First-principles data

Bi2Ir2O7 (space group Fd-3m); r2SCAN meta-GGA; enthalpy of formation: -1.11 eV atom⁻¹